DFT results

(100) surface of copper, initially bare, with 7.9 chlorine atoms added per square nanometer, recoil ejection of Cl from the surface, outward normal impulse on an outermost chlorine atom bound to the surface via 4 copper neighbors, recoil energy 3.582 eV, one trajectory in a 1.01 nm² simulation cell at 0 K | r²SCAN molecular dynamics | peak restoring force on Cl 1.67 eV/Å | height of the Cl atom above its initial position when the force peaks 0.67 Å | ejection angle from the surface normal as the Cl clears the surface 0 ° | kinetic energy of Cl parallel to the surface at the moment of escape 0.00 eV | slab kinetic energy as the Cl atom clears the surface 0.13 eV | maximum substrate atom displacement at the moment of Cl escape 0.15 Å